Compound  Space group  System  Method  DOS within ~0.2 eV of EF [states/eV per atom]  Mean Fermi velocity ⟨vF⟩ [10⁵ m/s]
tetragonal CdHgO2  P4/mmm, tetragonal  +1.6% biaxial strain parallel to (001)  PBE+D3(BJ)  0.157  3.797